Calculated properties

Calculations on the etch step (*N)2SiF2 + HF(g) + NH3(g) → (*N)SiF3 + *NH + NH3(g) (HF breaking the Si-N back bond, with NH3 as the proton's relay; once the site has reacted with 1 HF) on amorphous Si3N4 with 4.3 NH2 and 4.3 NH per nm² (at the Si that starts bonded to F at 1.59, F at 1.60, N at 1.71 and N at 1.73 Å, whose 1.71 Å bond breaks, 1.16 nm² cell) with transition-state theory on RPBE//r²SCAN+rVV10 (remark: r2SCAN+rVV10 missed its lab check on barriers; a lower path may exist; its edge-sharing tetrahedra may be unusually reactive; one patch of a glass that a learned potential made; one site of one small amorphous model; the surface is metastable, as it has a lower form) yield a log10(k/s⁻¹) for barrier crossing from the adsorbed state at 25 °C of -6.3, a log10(k/s⁻¹) for barrier crossing from the adsorbed state at 250 °C of 1.8 and a log10(k/s⁻¹) for barrier crossing from the adsorbed state at 600 °C of 6.1.